First-principles data

compound, space group, case, theory, remark, result
YAg8(101) slab, I4/mmm, thickness t = 7.6 Å, LDA, doubtful, D(E) averaged from about 0.2 eV below to about 0.2 eV above E_F 0.500 states/eV per atom
SrAu6Si, R-3m, "(10-10) surface, 7.7 Å film", r²SCAN+rVV10, -, vacuum work function 4.3 eV
MgLuScB6, P-6m2, -, TM, -, formation energy per atom -0.6 eV atom⁻¹
Ni2AuGa, Pmma, -, HSE06, doubtful: it includes the strain energy of another functional's geometry, formation energy per atom -0.2 eV atom⁻¹